Calculated properties

With r2SCAN+rVV10, we obtain for an O atom (in Cl2H2MoO2; bonded to H and Mo; one of 2 alike) of the adsorbed product of the step O-MoCl3(OH)* + H2O → O-MoCl2(OH)2* + HCl (earlier: MoCl5 binds at O-H and loses Cl as HCl, then H2O replaces the grafted group's Cl with OH, releasing HCl) on α-cristobalite SiO2(101) with 4.9 single silanols per nm² (coverage 0.61 per nm²) (remark: the product may have lower forms) a bond length O-H of 0.97 Å, a bond length O-Mo of 1.88 Å and a height above the adsorbate-free surface's top heavy atom of 1.0 Å.